Simulation summary

ZrCuSi2 in P4/nmm, r2SCAN structure / HSE06 + Boltzmann transport with a constant mean free path (remark: the same calculation in r2SCAN missed its lab check) / low-field ordinary Hall constant at 295 K for a field applied along the a direction (positive if hole-like): 6.64 ×10⁻¹⁰ m³/C / ordinary weak-field Hall coefficient at 295 K with the field along the c axis (negative for electron-like carriers): 1.89 ×10⁻¹⁰ m³/C / directional mean of the ordinary Hall coefficient for ω_cτ ≪ 1 at 295 K (R_H < 0 for electrons): 5.06 ×10⁻¹⁰ m³/C
Ir₅Hf₃B₂ in #127, crystal structure from r2SCAN / r2SCAN + Boltzmann transport with a constant mean free path (remark: this method missed its lab check; a component's sign depends on the scattering that is assumed; so anisotropic that a polycrystal's value can lie far from the mean; numerically unsure, as it hardly conducts in one direction) / low-field ordinary Hall constant at 295 K for a field applied along the a direction (positive if hole-like): -1.11 ×10⁻¹⁰ m³/C / ordinary weak-field Hall coefficient at 295 K with the field along the c axis (negative for electron-like carriers): -161 ×10⁻¹⁰ m³/C / directional mean of the ordinary Hall coefficient for ω_cτ ≪ 1 at 295 K (R_H < 0 for electrons): -54.3 ×10⁻¹⁰ m³/C
Pd3Ga7 in Im-3m, r2SCAN structure / HSE06 + Boltzmann transport with a constant relaxation time (remark: the same calculation in r2SCAN missed its lab check on Hall coefficients for a constant mean free path; the mean Hall coefficient's sign depends on the scattering that is assumed) / low-field Hall coefficient R_0 at T = 295 K: -0.768 ×10⁻¹⁰ m³/C
Ni₄Hf₃Ge₄ in #71, relaxed using the r2SCAN functional, a the shortest axis and c the longest / r2SCAN with spin–orbit coupling + Boltzmann transport with a constant relaxation time (remark: the same calculation in r2SCAN missed its lab check on Hall coefficients for a constant mean free path; so anisotropic that a polycrystal's value can lie far from the mean) / low-field ordinary Hall constant at 295 K for a field applied along the a direction (positive if hole-like): 37.8 ×10⁻¹⁰ m³/C / normal Hall coefficient at 295 K (low field along b, negative for n-type conduction): -0.794 ×10⁻¹⁰ m³/C / ordinary weak-field Hall coefficient at 295 K with the field along the c axis (negative for electron-like carriers): 48.8 ×10⁻¹⁰ m³/C / directional mean of the ordinary Hall coefficient for ω_cτ ≪ 1 at 295 K (R_H < 0 for electrons): 28.6 ×10⁻¹⁰ m³/C
Ni₂LaGe₂ in #139, crystal structure from r2SCAN / r2SCAN with spin–orbit coupling + Boltzmann transport with a constant relaxation time (remark: the same calculation in r2SCAN missed its lab check on Hall coefficients for a constant mean free path) / low-field ordinary Hall constant at 295 K for a field applied along the a direction (positive if hole-like): 2.38 ×10⁻¹⁰ m³/C / ordinary weak-field Hall coefficient at 295 K with the field along the c axis (negative for electron-like carriers): -1.23 ×10⁻¹⁰ m³/C / directional mean of the ordinary Hall coefficient for ω_cτ ≪ 1 at 295 K (R_H < 0 for electrons): 1.17 ×10⁻¹⁰ m³/C
Zn₂BaSi₂ in #139, crystal structure from r2SCAN / r2SCAN + Boltzmann transport with a constant relaxation time (remark: this method missed its lab check on Hall coefficients for a constant mean free path; a component's sign depends on the scattering that is assumed) / low-field ordinary Hall constant at 295 K for a field applied along the a direction (positive if hole-like): 5.80 ×10⁻¹⁰ m³/C / ordinary weak-field Hall coefficient at 295 K with the field along the c axis (negative for electron-like carriers): -1.62 ×10⁻¹⁰ m³/C / directional mean of the ordinary Hall coefficient for ω_cτ ≪ 1 at 295 K (R_H < 0 for electrons): 3.33 ×10⁻¹⁰ m³/C
AuCa₃ in #62, r2SCAN cell and atomic positions, with b > a > c / r2SCAN with spin–orbit coupling + Boltzmann transport with a constant relaxation time (remark: the same calculation in r2SCAN missed its lab check on Hall coefficients for a constant mean free path; a component's sign depends on the scattering that is assumed) / low-field ordinary Hall constant at 295 K for a field applied along the a direction (positive if hole-like): 2.77 ×10⁻¹⁰ m³/C / normal Hall coefficient at 295 K (low field along b, negative for n-type conduction): 5.92 ×10⁻¹⁰ m³/C / ordinary weak-field Hall coefficient at 295 K with the field along the c axis (negative for electron-like carriers): 9.12 ×10⁻¹⁰ m³/C / directional mean of the ordinary Hall coefficient for ω_cτ ≪ 1 at 295 K (R_H < 0 for electrons): 5.94 ×10⁻¹⁰ m³/C
BaCu4As2 in R-3m, r2SCAN structure / r2SCAN + Boltzmann transport with a constant relaxation time (remark: this method missed its lab check on Hall coefficients for a constant mean free path) / low-field ordinary Hall constant at 295 K for a field applied along the a direction (positive if hole-like): -11.4 ×10⁻¹⁰ m³/C / ordinary weak-field Hall coefficient at 295 K with the field along the c axis (negative for electron-like carriers): 3.27 ×10⁻¹⁰ m³/C / directional mean of the ordinary Hall coefficient for ω_cτ ≪ 1 at 295 K (R_H < 0 for electrons): -6.48 ×10⁻¹⁰ m³/C
1T-PdTe₂, crystal structure from r2SCAN / HSE06 + Boltzmann transport with a constant relaxation time (remark: the same calculation in r2SCAN missed its lab check on Hall coefficients for a constant mean free path; without dispersion, so weakly bound layers or chains may lie too far apart) / low-field ordinary Hall constant at 295 K for a field applied along the a direction (positive if hole-like): -3.36 ×10⁻¹⁰ m³/C / ordinary weak-field Hall coefficient at 295 K with the field along the c axis (negative for electron-like carriers): -4.05 ×10⁻¹⁰ m³/C / directional mean of the ordinary Hall coefficient for ω_cτ ≪ 1 at 295 K (R_H < 0 for electrons): -3.59 ×10⁻¹⁰ m³/C
epsilon-Sn₂Au, relaxed using the r2SCAN functional, a the shortest axis and c the longest / PBEsol + Boltzmann transport with a constant relaxation time (remark: the same calculation in r2SCAN missed its lab check on Hall coefficients for a constant mean free path; the mean Hall coefficient's sign depends on the scattering that is assumed) / low-field ordinary Hall constant at 295 K for a field applied along the a direction (positive if hole-like): 4.17 ×10⁻¹⁰ m³/C / normal Hall coefficient at 295 K (low field along b, negative for n-type conduction): -2.53 ×10⁻¹⁰ m³/C / ordinary weak-field Hall coefficient at 295 K with the field along the c axis (negative for electron-like carriers): -8.56 ×10⁻¹⁰ m³/C / directional mean of the ordinary Hall coefficient for ω_cτ ≪ 1 at 295 K (R_H < 0 for electrons): -2.31 ×10⁻¹⁰ m³/C
LiPdGa2 in Fm-3m, r2SCAN structure / LAK + Boltzmann transport with a constant mean free path (remark: the same calculation in r2SCAN missed its lab check) / low-field Hall coefficient R_0 at T = 295 K: 2.48 ×10⁻¹⁰ m³/C
SnPdSc in #190, crystal structure from r2SCAN / r2SCAN + Boltzmann transport with a constant relaxation time (remark: this method missed its lab check on Hall coefficients for a constant mean free path; a component's sign depends on the scattering that is assumed; so anisotropic that a polycrystal's value can lie far from the mean) / low-field ordinary Hall constant at 295 K for a field applied along the a direction (positive if hole-like): -3.15 ×10⁻¹⁰ m³/C / ordinary weak-field Hall coefficient at 295 K with the field along the c axis (negative for electron-like carriers): 7.53 ×10⁻¹⁰ m³/C / directional mean of the ordinary Hall coefficient for ω_cτ ≪ 1 at 295 K (R_H < 0 for electrons): 0.410 ×10⁻¹⁰ m³/C
CaPdCd2 in Pnma, r2SCAN structure, axes c < a < b / HSE06 + Boltzmann transport with a constant relaxation time (remark: the same calculation in r2SCAN missed its lab check on Hall coefficients for a constant mean free path; the mean Hall coefficient's sign depends on the scattering that is assumed) / low-field ordinary Hall constant at 295 K for a field applied along the a direction (positive if hole-like): -3.18 ×10⁻¹⁰ m³/C / normal Hall coefficient at 295 K (low field along b, negative for n-type conduction): -0.991 ×10⁻¹⁰ m³/C / ordinary weak-field Hall coefficient at 295 K with the field along the c axis (negative for electron-like carriers): 1.93 ×10⁻¹⁰ m³/C / directional mean of the ordinary Hall coefficient for ω_cτ ≪ 1 at 295 K (R_H < 0 for electrons): -0.747 ×10⁻¹⁰ m³/C
CsCl-type CdLu / RPBE + Boltzmann transport with electron-phonon scattering (remark: the same calculation in r2SCAN missed its lab check on Hall coefficients for a constant mean free path) / low-field Hall coefficient R_0 at T = 295 K: -1.07 ×10⁻¹⁰ m³/C / phonon-limited μ_H(295 K): 7.1 cm² V⁻¹ s⁻¹
Hg₄Ni in #229, crystal structure from r2SCAN / r2SCAN + Boltzmann transport with a constant relaxation time (remark: this method missed its lab check on Hall coefficients for a constant mean free path) / low-field Hall coefficient R_0 at T = 295 K: 5.36 ×10⁻¹⁰ m³/C
Y4Co3Ga16 in P4/mmm, r2SCAN structure / PBEsol + Boltzmann transport with a constant mean free path (remark: the same calculation in r2SCAN missed its lab check; so anisotropic that a polycrystal's value can lie far from the mean) / low-field ordinary Hall constant at 295 K for a field applied along the a direction (positive if hole-like): -14.4 ×10⁻¹⁰ m³/C / ordinary weak-field Hall coefficient at 295 K with the field along the c axis (negative for electron-like carriers): 0.684 ×10⁻¹⁰ m³/C / directional mean of the ordinary Hall coefficient for ω_cτ ≪ 1 at 295 K (R_H < 0 for electrons): -9.35 ×10⁻¹⁰ m³/C